Calculated properties

low-density a-InGaZnO4 (ρ = 5.24 g/cm³), Ga atom (neighbours O at 1.83, 1.88 and 1.91 Å; H at 1.58 Å; nearest metal Zn at 2.70 Å; 1.55 Å from the defect) at an O vacancy holding one H (charge +1; as H on metal; the missing O was bonded to 1 In, 1 Ga and 1 Zn; nearest metals Ga at 1.5 Å, Zn at 2.4 Å, In at 3.3 Å, Zn at 3.4 Å and Zn at 3.4 Å) | HSE06 on r²SCAN geometries (remark: such values missed their lab check; a learned potential made the glass; the sign means little, as η is near 1) | quadrupole coupling C_Q of ⁷¹Ga: 21.8 MHz | field-gradient asymmetry η: 0.97